DFT results

## (0001) face of β-Si3N4 with 6.0 × 10¹⁴ NH2/cm² and 6.0 × 10¹⁴ NH/cm², recoil ejection of Si(NH2) from the surface, one run with Si(NH2) recoiling as a unit at an initial 22.62 eV along the outward normal, bound to the surface by 3 Si–N bonds, its Si starting 2.27 Å below the uppermost atom, 1.50 nm² supercell at 0 K
r2SCAN molecular dynamics results
kinetic energy of the Si(NH2) along the normal (at 56.99 fs): 3.39 eV
kinetic energy of the Si(NH2) along the normal (at 70.96 fs): 2.92 eV
kinetic energy of the Si(NH2) along the normal (at 85.3 fs): 2.79 eV
kinetic energy of the Si(NH2) along the normal (at 98.78 fs): 2.77 eV